Relaxed structures from a DFT study of a Si vacancy near the interface of Al2O3 on 4H-SiC(0001)

They can include metastable forms and reference structures, such as a clean host or a free molecule. Learned potentials proposed many of the starting structures, and made any amorphous part.

A periodic cell (Al50C75H4O81Si74, charge -1, net moment 3 μB), relaxed in r2SCAN:
284
Lattice="11.0974 0 0 -0.4268 11.0892 0 0.2194 0.2714 24.2736" pbc="T T T"
C 8.179 0.771 0.122
C 10.334 3.059 0.221
C 7.321 3.722 0.207
C 4.288 4.418 0.186
C 6.489 6.63 0.234
C 0.445 8.183 0.226
C 5.586 9.6 0.191
C 0.059 0.071 0.305
C 5.176 1.49 0.306
C 3.437 7.487 0.297
C 8.677 8.889 0.278
C 2.591 10.454 0.309
C 2.22 2.321 0.402
C 1.3 5.217 0.389
C 9.466 5.958 0.423
Si 6.484 0.24 0.809
Si 8.611 2.498 0.792
Si 5.618 3.245 0.849
Si 4.752 6.16 0.796
Si 6.883 8.368 0.819
Si 0.464 1.824 0.898
Si 7.734 5.419 0.915
Si 1.715 6.992 0.896
Si 3.93 9.177 0.931
Si 0.875 9.877 0.901
Si 8.999 10.659 0.866
Si 3.499 1.054 0.998
Si 2.651 4.048 1.03
Si 9.915 7.673 1.003
Si 10.712 4.722 1.058
C 6.471 0.265 2.722
C 8.61 2.497 2.715
C 5.62 3.229 2.736
C 4.759 6.186 2.723
C 6.89 8.399 2.748
C 3.479 1.043 2.838
C 0.499 1.793 2.789
C 7.753 5.436 2.785
C 1.768 6.948 2.807
C 3.899 9.17 2.808
C 0.913 9.911 2.788
C 9.018 10.644 2.763
C 2.64 4.03 2.882
C 10.733 4.724 2.883
C 9.882 7.684 2.853
Si 1.761 0.547 3.429
Si 9.872 1.284 3.399
Si 6.901 1.999 3.358
Si 9.01 4.211 3.428
Si 8.157 7.165 3.428
Si 5.168 7.872 3.423
Si 2.184 8.68 3.431
Si 10.295 9.421 3.429
Si 7.306 10.127 3.388
Si 4.348 10.889 3.423
Si 3.938 2.78 3.453
Si 0.93 3.508 3.473
Si 6.042 4.949 3.49
Si 3.105 5.766 3.476
Si 0.068 6.461 3.471
C 1.761 0.557 5.314
C 9.875 1.286 5.298
C 6.901 2.002 5.258
C 3.924 2.782 5.325
C 0.948 3.537 5.344
C 9.023 4.22 5.305
C 0.061 6.466 5.343
C 8.148 7.184 5.309
C 2.169 8.698 5.32
C 10.289 9.429 5.312
C 7.274 10.115 5.286
C 4.324 10.894 5.306
C 3.195 5.842 5.41
C 5.074 7.789 5.385
Si 6.453 0.301 5.911
Si 3.478 1.061 5.928
Si 0.492 1.794 5.936
Si 8.58 2.513 5.916
Si 5.684 3.349 5.865
Si 10.714 4.741 5.944
Si 7.647 5.412 5.879
Si 9.848 7.695 5.931
Si 6.838 8.373 5.933
Si 3.874 9.173 5.944
Si 0.893 9.927 5.938
Si 8.994 10.644 5.918
Si 2.682 4.046 5.95
Si 1.762 6.981 5.964
C 4.445 6.52 6.084
C 4.694 6.282 7.627
C 6.438 0.311 7.799
C 3.458 1.06 7.811
C 0.475 1.791 7.822
C 8.565 2.528 7.811
C 5.606 3.289 7.795
C 2.608 4.019 7.825
C 10.706 4.746 7.828
C 7.72 5.496 7.796
C 1.738 6.971 7.841
C 9.852 7.717 7.809
C 6.858 8.45 7.811
C 3.871 9.201 7.832
C 0.896 9.92 7.824
C 8.995 10.667 7.806
Si 8.131 0.803 8.434
Si 5.17 1.569 8.408
Si 2.189 2.294 8.441
Si 10.273 3.015 8.433
Si 7.298 3.795 8.437
Si 4.328 4.536 8.369
Si 9.416 5.997 8.432
Si 6.424 6.715 8.385
Si 3.444 7.476 8.442
Si 8.564 8.939 8.436
Si 10.711 11.148 8.434
Si 1.317 5.239 8.455
Si 0.454 8.195 8.456
Si 5.584 9.681 8.456
Si 2.597 10.437 8.456
C 8.109 0.797 10.336
C 5.166 1.57 10.292
C 10.262 3.002 10.32
C 4.324 4.526 10.291
C 9.444 6.016 10.313
C 6.434 6.717 10.297
C 3.442 7.462 10.348
C 8.559 8.95 10.318
C 10.714 11.135 10.322
C 2.191 2.3 10.356
C 7.316 3.81 10.362
C 1.315 5.223 10.364
C 0.468 8.183 10.355
C 5.572 9.677 10.366
C 2.596 10.444 10.365
Si 0.467 1.781 10.902
Si 8.545 2.52 10.892
Si 5.612 3.292 10.895
Si 2.624 4.029 10.924
Si 10.675 4.744 10.941
Si 4.75 6.24 10.93
Si 8.983 10.669 10.906
Si 6.394 0.318 10.975
Si 3.48 1.087 10.955
Si 7.764 5.557 11.011
Si 1.739 6.937 10.962
Si 9.841 7.734 10.96
Si 6.854 8.432 10.977
Si 3.865 9.184 10.953
Si 0.893 9.903 10.956
H 0.5 1.729 12.378
H 4.724 6.205 12.424
O 10.567 4.682 12.528
O 9.061 10.744 12.545
O 6.175 0.38 12.615
O 3.625 1.176 12.64
O 8.43 2.455 12.561
O 5.601 3.22 12.577
O 2.787 4.044 12.613
O 7.968 5.727 12.648
O 1.825 6.888 12.632
O 9.73 7.909 12.619
O 6.887 8.289 12.58
O 3.745 9.271 12.612
O 0.876 9.708 12.606
Al 4.024 2.931 13.54
Al 8.09 7.434 13.543
Al 4.238 10.848 13.471
Al 9.554 1.058 13.748
Al 6.893 2.365 13.733
Al 9.347 4.108 13.655
Al 2.004 8.504 13.669
Al 10.144 9.448 13.687
Al 2.548 5.442 13.916
O 10.318 2.63 14.139
O 10.459 11.13 14.422
O 7.953 1.039 14.606
O 5.134 1.973 14.631
O 7.726 3.779 14.582
O 8.674 8.922 14.615
O 2.709 10.152 14.601
O 3.929 4.411 14.725
O 2.873 7.099 14.726
O 0.462 8.781 14.775
O 2.016 1.678 14.891
Al 1.077 11.053 14.867
O 1.261 4.561 14.952
O 9.756 5.235 15.046
Al 0.7 2.811 15.056
O 5.144 10.481 15.135
O 7.613 6.827 15.234
Al 7.938 5.143 15.72
Al 6.683 11.19 15.781
Al 0.131 5.499 15.972
Al 3.817 9.626 16.063
Al 4.733 1.388 16.237
Al 8.138 8.388 16.219
Al 4.435 4.404 16.413
Al 2.833 7.172 16.484
O 10.951 2.4 16.638
O 0.964 6.901 16.618
Al 0.363 8.628 16.601
O 0.578 10.678 16.621
O 6.224 4.389 16.759
O 4.528 8.012 16.823
O 2.306 8.891 16.848
O 6.391 1.391 16.892
O 7.357 10.018 16.901
O 3.463 11.132 17.023
O 4.042 2.783 17.132
O 9.695 8.466 17.153
O 8.881 5.07 17.314
O 3.246 5.543 17.264
Al 0.227 0.948 17.559
O 0.342 4.713 17.633
Al 6.842 2.954 17.696
O 7.284 7.446 17.715
Al 10.032 3.578 17.756
Al 1.916 10.446 17.858
O 8.523 2.633 18.092
Al 5.621 7.779 18.209
O 1.838 1.103 18.379
Al 1.875 5.172 18.416
Al 8.637 6.478 18.362
O 9.648 11.231 18.538
Al 3.277 2.115 18.578
O 0.579 9.068 18.625
Al 7.12 10.309 18.689
O 5.539 9.48 18.894
Al 9.898 9.073 18.99
O 10.628 2.627 19.241
O 2.375 3.558 19.201
Al 9.145 1.465 19.406
O 6.152 3.46 19.361
O 9.824 7.233 19.42
O 2.696 9.996 19.35
O 4.599 1.185 19.477
O 5.355 6.461 19.521
O 7.368 0.809 19.551
O 8.182 9.29 19.615
O 1.696 6.437 19.684
Al 4.307 10.466 19.686
O 8.131 5.505 19.763
Al 1.779 8.423 19.845
Al 6.47 5.116 19.952
Al 1.013 2.835 20.12
Al 5.912 2.05 20.464
O 3.376 8.127 20.621
Al 9.438 6.279 20.927
O 10.201 9.702 20.939
O 1.521 1.364 21.049
Al 4.428 6.893 21.079
O 9.62 1.157 21.203
O 0.691 4.179 21.194
Al 1.519 5.81 21.438
Al 8.521 9.177 21.418
O 4.517 10.319 21.447
Al 11.157 0.255 21.498
O 1.364 9.095 21.533
O 4.421 2.552 21.609
O 3.431 5.462 21.605
O 11.032 6.842 21.734
O 8.286 7.386 21.713
O 7.21 2.334 21.787
O 6.453 5.141 21.786
O 5.739 7.873 21.861
O 9.262 4.683 22.009
O 7.272 10.353 21.971
Al 2.983 1.438 22.148
Al 3.026 9.327 22.066
Al 8.264 0.936 22.39
Al 7.668 3.95 22.524
Al 5.759 9.59 22.504
Al 3.944 4.061 22.638
Al 6.891 6.777 22.585
Al 0.007 8.506 22.558
Al 10.857 4.202 22.746
O 2.761 10.953 23.049
O 3.527 8.027 23.137
O 9.372 9.13 23.125
O 0.391 0.343 23.15
O 2.61 2.818 23.194
O 1.245 5.26 23.226
H 5.363 1.738 23.486
H 9.741 6.285 23.61

A periodic cell (Al50C75H4O81Si74, charge -1, net moment 3 μB), relaxed in r2SCAN:
284
Lattice="11.0974 0 0 -0.4268 11.0892 0 0.2194 0.2714 24.2736" pbc="T T T"
C 8.154 0.783 0.128
C 10.301 3.061 0.221
C 7.288 3.736 0.229
C 4.253 4.426 0.192
C 6.454 6.643 0.241
C 0.413 8.194 0.202
C 5.562 9.615 0.196
C 0.037 0.072 0.297
C 5.154 1.513 0.339
C 3.403 7.497 0.292
C 8.649 8.899 0.269
C 2.571 10.46 0.31
C 2.191 2.323 0.387
C 1.264 5.221 0.379
C 9.426 5.965 0.436
Si 6.462 0.255 0.821
Si 8.582 2.507 0.803
Si 4.703 6.173 0.798
Si 6.861 8.383 0.818
Si 0.436 1.823 0.89
Si 5.582 3.271 0.876
Si 7.696 5.438 0.931
Si 1.676 6.998 0.879
Si 3.907 9.181 0.934
Si 0.853 9.879 0.895
Si 8.978 10.666 0.863
Si 3.47 1.061 1.001
Si 2.607 4.047 1.026
Si 9.89 7.686 0.992
Si 10.677 4.726 1.055
C 6.449 0.288 2.738
C 8.575 2.509 2.732
C 4.689 6.204 2.724
C 6.872 8.417 2.745
C 3.46 1.04 2.841
C 0.466 1.781 2.779
C 5.579 3.281 2.788
C 7.692 5.462 2.82
C 1.711 6.951 2.766
C 9.856 7.696 2.841
C 3.884 9.166 2.813
C 0.9 9.907 2.782
C 9 10.65 2.76
C 2.58 4.004 2.858
C 10.686 4.724 2.879
Si 1.74 0.542 3.425
Si 9.847 1.287 3.4
Si 6.866 2.029 3.38
Si 8.968 4.225 3.441
Si 8.144 7.196 3.424
Si 5.158 7.874 3.422
Si 2.168 8.658 3.428
Si 10.286 9.425 3.423
Si 7.293 10.146 3.389
Si 4.328 10.882 3.429
Si 3.884 2.782 3.459
Si 0.882 3.493 3.461
Si 5.959 5.03 3.45
Si 3 5.746 3.535
Si 0.035 6.464 3.457
C 1.755 0.541 5.311
C 9.856 1.289 5.3
C 6.857 2.059 5.285
C 3.893 2.759 5.328
C 0.884 3.497 5.327
C 8.982 4.238 5.324
C 0.035 6.453 5.324
C 8.168 7.213 5.314
C 2.186 8.654 5.311
C 10.299 9.43 5.309
C 7.296 10.154 5.288
C 4.332 10.845 5.311
C 5.927 5.149 5.393
C 5.183 7.751 5.383
Si 6.447 0.306 5.917
Si 3.471 1.028 5.926
Si 0.481 1.779 5.935
Si 8.569 2.518 5.93
Si 5.573 3.321 5.934
Si 2.606 4.086 5.898
Si 10.712 4.734 5.938
Si 7.726 5.501 5.943
Si 1.805 6.85 5.892
Si 9.883 7.7 5.931
Si 6.885 8.422 5.94
Si 3.901 9.093 5.937
Si 0.92 9.892 5.932
Si 9.01 10.652 5.921
C 5.143 6.331 6.075
C 4.823 6.24 7.623
C 6.457 0.299 7.804
C 3.478 1.038 7.81
C 0.494 1.777 7.821
C 8.584 2.518 7.82
C 5.626 3.269 7.811
C 2.633 4.003 7.814
C 10.733 4.734 7.825
C 7.764 5.489 7.819
C 1.78 6.944 7.817
C 9.887 7.706 7.811
C 6.898 8.444 7.822
C 3.904 9.173 7.822
C 0.923 9.903 7.817
C 9.021 10.66 7.809
Si 8.153 0.79 8.439
Si 5.186 1.543 8.421
Si 2.213 2.283 8.43
Si 10.3 3.003 8.436
Si 4.348 4.521 8.368
Si 1.356 5.224 8.44
Si 9.466 5.987 8.448
Si 6.489 6.714 8.441
Si 3.499 7.43 8.383
Si 0.506 8.17 8.438
Si 8.603 8.933 8.445
Si 2.624 10.409 8.448
Si 10.741 11.134 8.433
Si 7.329 3.78 8.452
Si 5.612 9.663 8.457
C 8.133 0.783 10.339
C 5.19 1.556 10.297
C 10.287 2.989 10.323
C 4.351 4.51 10.29
C 9.477 6.004 10.323
C 6.484 6.705 10.337
C 3.488 7.43 10.309
C 0.503 8.166 10.347
C 8.593 8.939 10.325
C 10.743 11.12 10.322
C 2.216 2.281 10.354
C 7.341 3.799 10.37
C 1.344 5.205 10.355
C 5.602 9.658 10.368
C 2.626 10.422 10.357
Si 0.495 1.766 10.903
Si 8.57 2.505 10.896
Si 5.635 3.279 10.899
Si 2.648 4.011 10.918
Si 10.713 4.73 10.944
Si 4.783 6.221 10.931
Si 1.778 6.918 10.94
Si 3.893 9.156 10.938
Si 0.922 9.885 10.949
Si 9.013 10.659 10.908
Si 6.417 0.299 10.979
Si 3.502 1.067 10.955
Si 7.806 5.542 11.03
Si 9.88 7.724 10.964
Si 6.89 8.424 10.995
H 0.52 1.717 12.38
H 4.74 6.19 12.424
O 10.608 4.674 12.532
O 9.081 10.739 12.547
O 6.189 0.349 12.614
O 3.647 1.157 12.64
O 8.443 2.445 12.563
O 5.621 3.209 12.579
O 2.807 4.029 12.609
O 1.865 6.877 12.612
O 9.761 7.9 12.624
O 6.923 8.281 12.597
O 3.76 9.241 12.6
O 0.898 9.697 12.601
O 8.026 5.695 12.67
Al 4.038 2.922 13.541
Al 4.253 10.819 13.462
Al 9.36 4.13 13.649
Al 8.128 7.429 13.557
Al 9.568 1.063 13.745
Al 6.911 2.371 13.746
Al 2.022 8.494 13.659
Al 10.165 9.449 13.687
Al 2.562 5.435 13.907
O 10.327 2.638 14.136
O 10.478 11.135 14.415
O 7.966 1.038 14.608
O 5.155 1.98 14.637
O 7.742 3.78 14.589
O 8.701 8.915 14.62
O 2.726 10.143 14.592
O 3.941 4.409 14.722
O 2.876 7.094 14.725
O 0.478 8.782 14.773
O 2.032 1.678 14.887
O 1.274 4.56 14.95
Al 1.094 11.05 14.864
O 9.767 5.247 15.047
Al 0.71 2.809 15.051
O 5.155 10.472 15.13
O 7.622 6.827 15.239
Al 7.947 5.143 15.725
Al 6.687 11.191 15.779
Al 0.145 5.5 15.969
Al 3.826 9.624 16.061
Al 4.737 1.393 16.236
Al 8.145 8.39 16.222
Al 4.439 4.406 16.412
Al 2.837 7.172 16.483
O 10.957 2.398 16.632
O 0.971 6.902 16.621
Al 0.368 8.629 16.601
O 0.584 10.679 16.617
O 6.228 4.39 16.761
O 4.532 8.01 16.822
O 2.312 8.892 16.848
O 6.394 1.389 16.895
O 7.36 10.019 16.899
O 3.469 11.133 17.015
O 4.046 2.787 17.133
O 9.699 8.469 17.153
O 8.884 5.068 17.316
O 3.249 5.543 17.265
Al 0.231 0.949 17.558
O 0.347 4.711 17.629
Al 6.842 2.954 17.699
Al 10.036 3.576 17.75
O 7.284 7.446 17.717
Al 1.923 10.451 17.851
O 8.524 2.633 18.088
Al 5.62 7.78 18.212
O 1.843 1.107 18.373
Al 1.876 5.176 18.416
Al 8.631 6.473 18.364
O 9.652 11.231 18.54
Al 3.277 2.122 18.578
O 0.576 9.069 18.622
Al 7.116 10.315 18.686
O 5.536 9.484 18.892
Al 9.894 9.071 18.986
O 10.63 2.621 19.232
O 2.374 3.562 19.205
O 2.694 10.002 19.345
Al 9.143 1.466 19.402
O 6.149 3.463 19.363
O 9.813 7.234 19.422
O 7.365 0.814 19.549
O 4.596 1.19 19.477
O 5.349 6.465 19.526
O 8.177 9.297 19.612
O 1.687 6.439 19.684
Al 4.303 10.47 19.685
O 8.123 5.503 19.766
Al 1.776 8.427 19.839
Al 6.462 5.119 19.957
Al 1.008 2.838 20.118
Al 5.904 2.055 20.468
O 3.372 8.133 20.615
Al 9.423 6.284 20.93
O 10.191 9.699 20.945
O 1.511 1.363 21.042
Al 4.415 6.896 21.084
O 9.609 1.162 21.202
O 0.665 4.182 21.185
Al 1.495 5.813 21.436
Al 8.501 9.184 21.415
O 4.504 10.328 21.446
Al 11.146 0.258 21.491
O 1.356 9.1 21.521
O 4.414 2.554 21.612
O 3.412 5.467 21.607
O 11.014 6.85 21.733
O 8.266 7.391 21.711
O 7.197 2.342 21.796
O 6.437 5.149 21.792
O 5.723 7.884 21.864
O 9.239 4.688 22.019
O 7.254 10.364 21.968
Al 2.975 1.435 22.141
Al 3.013 9.332 22.061
Al 8.252 0.944 22.392
Al 7.645 3.959 22.539
Al -0.017 8.527 22.539
Al 5.742 9.601 22.507
Al 3.92 4.064 22.639
Al 6.874 6.788 22.591
Al 10.834 4.195 22.741
O 2.751 10.955 23.049
O 0.376 0.335 23.143
O 3.51 8.031 23.132
O 9.342 9.144 23.119
O 2.588 2.814 23.178
O 1.215 5.25 23.218
H 5.354 1.792 23.519
H 9.678 6.28 23.621

A periodic cell (Al50C75H4O81Si74, charge +2), relaxed in HSE06:
284
Lattice="11.0974 0 0 -0.4268 11.0892 0 0.2194 0.2714 24.2736" pbc="T T T"
C 8.165 0.789 0.129
C 10.314 3.075 0.231
C 7.302 3.738 0.217
C 4.27 4.425 0.167
C 6.48 6.649 0.21
C 0.426 8.2 0.209
C 5.577 9.619 0.187
C 0.045 0.083 0.295
C 5.163 1.509 0.327
C 3.419 7.509 0.263
C 8.668 8.905 0.262
C 2.578 10.471 0.272
C 2.206 2.327 0.377
C 1.278 5.226 0.369
C 9.449 5.97 0.438
Si 4.729 6.182 0.708
Si 6.476 0.258 0.804
Si 8.595 2.512 0.79
Si 5.596 3.264 0.833
Si 6.884 8.392 0.78
Si 0.448 1.834 0.884
Si 7.717 5.44 0.891
Si 1.692 7.007 0.851
Si 3.911 9.201 0.892
Si 0.863 9.891 0.878
Si 8.988 10.675 0.858
Si 3.479 1.061 0.986
Si 2.627 4.049 0.993
Si 9.906 7.692 0.986
Si 10.693 4.73 1.055
C 4.727 6.219 2.636
C 6.458 0.295 2.733
C 8.586 2.519 2.731
C 6.895 8.428 2.721
C 3.466 1.044 2.835
C 0.482 1.801 2.788
C 5.588 3.27 2.759
C 7.714 5.469 2.797
C 1.749 6.96 2.778
C 9.88 7.698 2.849
C 3.886 9.189 2.784
C 0.907 9.919 2.777
C 9.009 10.661 2.765
C 2.612 4.024 2.858
C 10.704 4.736 2.893
Si 5.988 5.01 3.322
Si 5.174 7.916 3.292
Si 1.745 0.551 3.416
Si 9.857 1.301 3.394
Si 6.881 2.03 3.363
Si 3.901 2.773 3.428
Si 8.979 4.229 3.43
Si 3.064 5.762 3.351
Si 8.161 7.201 3.397
Si 2.176 8.688 3.401
Si 10.291 9.438 3.414
Si 7.301 10.157 3.374
Si 4.34 10.896 3.411
Si 0.9 3.511 3.46
Si 0.061 6.469 3.457
C 1.75 0.552 5.307
C 9.852 1.308 5.299
C 6.848 2.071 5.279
C 3.891 2.746 5.314
C 0.931 3.543 5.342
C 8.953 4.267 5.323
C 5.831 5.173 5.307
C 3.295 5.804 5.327
C 0.112 6.462 5.338
C 8.18 7.213 5.293
C 5.115 7.691 5.287
C 2.177 8.688 5.297
C 10.292 9.439 5.304
C 7.265 10.132 5.282
C 4.328 10.844 5.304
C 4.748 6.221 5.449
Si 6.439 0.31 5.912
Si 3.463 1.009 5.922
Si 0.481 1.792 5.936
Si 8.558 2.533 5.929
Si 5.555 3.32 5.909
Si 2.676 4.024 5.928
Si 10.706 4.752 5.944
Si 7.67 5.534 5.91
Si 1.836 6.973 5.933
Si 9.896 7.709 5.921
Si 6.858 8.376 5.902
Si 3.885 9.098 5.91
Si 0.898 9.92 5.928
Si 8.993 10.654 5.915
C 6.438 0.313 7.794
C 3.469 1.035 7.803
C 0.483 1.786 7.816
C 8.56 2.529 7.815
C 5.596 3.331 7.8
C 2.637 4.038 7.816
C 10.702 4.741 7.823
C 7.681 5.498 7.796
C 1.804 6.928 7.821
C 9.872 7.703 7.796
C 6.835 8.415 7.793
C 3.911 9.124 7.809
C 0.913 9.9 7.809
C 8.995 10.658 7.798
Si 8.137 0.796 8.443
Si 5.167 1.555 8.427
Si 2.198 2.275 8.448
Si 10.276 3.003 8.439
Si 9.43 5.997 8.447
Si 8.581 8.931 8.436
Si 10.722 11.133 8.435
Si 7.307 3.782 8.468
Si 4.314 4.496 8.512
Si 1.317 5.222 8.469
Si 6.496 6.73 8.525
Si 3.45 7.457 8.529
Si 0.484 8.179 8.453
Si 5.595 9.676 8.461
Si 2.608 10.401 8.456
C 8.117 0.789 10.33
C 5.174 1.567 10.289
C 2.2 2.287 10.347
C 10.267 2.987 10.311
C 9.442 6.006 10.308
C 0.481 8.159 10.334
C 8.566 8.942 10.304
C 2.611 10.424 10.349
C 10.73 11.116 10.312
C 7.316 3.807 10.374
C 4.324 4.506 10.367
C 1.318 5.207 10.367
C 6.448 6.714 10.36
C 3.456 7.445 10.385
C 5.585 9.667 10.352
Si 0.473 1.763 10.898
Si 8.553 2.506 10.907
Si 5.626 3.267 10.947
Si 10.67 4.724 10.943
Si 8.998 10.664 10.909
Si 6.404 0.309 10.978
Si 3.489 1.071 10.96
Si 2.607 4.005 10.97
Si 7.783 5.545 11.05
Si 4.759 6.23 11
Si 1.733 6.918 10.988
Si 9.849 7.727 10.961
Si 6.872 8.451 11.005
Si 3.885 9.188 10.974
Si 0.907 9.877 10.956
H 0.512 1.724 12.37
O 10.538 4.665 12.518
H 4.748 6.206 12.484
O 9.074 10.739 12.535
O 6.177 0.358 12.599
O 3.63 1.157 12.625
O 8.431 2.446 12.558
O 5.602 3.193 12.605
O 2.771 4.018 12.636
O 1.825 6.876 12.636
O 9.74 7.905 12.603
O 6.904 8.309 12.593
O 3.785 9.276 12.609
O 0.893 9.66 12.587
O 7.962 5.749 12.657
Al 4.257 10.841 13.493
Al 3.998 2.886 13.583
Al 8.101 7.442 13.563
Al 9.376 4.07 13.693
Al 1.987 8.478 13.704
Al 10.175 9.425 13.703
Al 9.574 1.025 13.764
Al 6.91 2.358 13.762
Al 2.553 5.409 13.969
O 10.346 2.596 14.127
O 10.505 11.11 14.391
O 7.963 1.022 14.598
O 5.136 1.924 14.629
O 7.747 3.771 14.581
O 8.695 8.913 14.611
O 2.712 10.14 14.591
O 3.932 4.379 14.737
O 2.871 7.077 14.729
O 0.464 8.744 14.778
O 2.05 1.699 14.859
Al 1.11 11.075 14.889
O 1.26 4.549 14.964
Al 0.713 2.801 15.07
O 9.774 5.203 15.061
O 5.154 10.459 15.134
O 7.639 6.821 15.236
Al 7.954 5.137 15.729
Al 6.688 11.178 15.782
Al 0.138 5.487 15.997
Al 3.824 9.615 16.068
Al 8.154 8.385 16.224
Al 4.75 1.378 16.256
Al 4.448 4.393 16.427
Al 2.842 7.164 16.492
O 10.964 2.387 16.635
O 0.979 6.886 16.634
Al 0.379 8.615 16.611
O 0.591 10.694 16.619
O 6.239 4.374 16.751
O 4.526 8.008 16.824
O 2.306 8.886 16.839
O 6.411 1.385 16.888
O 7.371 10.014 16.898
O 3.474 11.121 17.02
O 4.059 2.774 17.14
O 9.709 8.462 17.147
O 8.891 5.067 17.321
O 3.257 5.533 17.265
Al 0.24 0.954 17.588
O 0.35 4.698 17.643
Al 6.86 2.948 17.696
O 7.296 7.449 17.711
Al 10.043 3.566 17.756
Al 1.923 10.446 17.856
O 8.538 2.623 18.093
Al 5.633 7.783 18.199
O 1.855 1.1 18.39
Al 1.883 5.168 18.415
Al 8.644 6.479 18.362
Al 3.286 2.117 18.585
O 0.581 9.07 18.619
O 9.664 11.214 18.551
Al 7.127 10.312 18.683
O 5.55 9.481 18.889
Al 9.896 9.075 18.966
O 10.647 2.596 19.227
O 2.383 3.557 19.209
O 2.702 9.988 19.344
Al 9.154 1.453 19.402
O 6.171 3.459 19.358
O 9.82 7.246 19.42
O 4.606 1.186 19.48
O 5.365 6.457 19.509
O 7.373 0.812 19.555
O 8.197 9.311 19.618
O 1.696 6.433 19.683
Al 4.31 10.466 19.669
O 8.138 5.514 19.77
Al 1.781 8.419 19.832
Al 6.481 5.115 19.94
Al 1.019 2.833 20.117
Al 5.929 2.043 20.447
O 3.375 8.123 20.612
Al 9.433 6.295 20.92
Al 4.426 6.883 21.041
O 10.209 9.693 20.99
O 1.517 1.366 21.06
O 9.617 1.157 21.207
O 0.68 4.174 21.198
Al 1.503 5.811 21.421
Al 8.513 9.191 21.411
O 4.505 10.327 21.438
Al 11.154 0.264 21.503
O 1.368 9.092 21.519
O 4.419 2.55 21.612
O 3.42 5.473 21.61
O 11.023 6.84 21.739
O 8.285 7.404 21.711
O 7.203 2.337 21.797
O 6.447 5.144 21.781
O 5.717 7.869 21.86
O 9.246 4.697 22.026
Al 3.025 9.331 22.028
O 7.262 10.356 21.979
Al 2.989 1.439 22.131
Al 8.255 0.94 22.376
Al 7.657 3.956 22.513
Al -0.019 8.534 22.51
Al 5.743 9.59 22.483
Al 3.937 4.057 22.604
Al 6.889 6.783 22.55
Al 10.838 4.212 22.734
O 3.521 8.075 23.139
O 9.348 9.139 23.144
O 2.761 10.961 23.054
O 0.376 0.346 23.16
O 2.613 2.806 23.2
O 1.223 5.256 23.234
H 5.355 1.78 23.507
H 9.719 6.286 23.623
